AlSb3O6 (P2_1, #4)
functional: r2SCAN+rVV10 with the gap of HSE06, with independent particles
film extinction coefficient at 193 nm: 1.08
real part of the film's complex refractive index at 193 nm: 2.22